Calculated properties

Within DFT (r2SCAN), PbSi7 (space group Pm) is found to have an average distance from the Pb site to its 4 nearest neighbors of 2.594 Å.
PbGeSiS6 (space group P2) was studied in DFT-PBE, where its average distance from the Pb site to its 4 nearest neighbors equals 2.576 Å.